Simulation summary

- V9W (P21/m), (010) surface, 4.2 Å film: MACE-MPA-0 (machine-learned potential) surface energy per unit area 2.4 J/m^2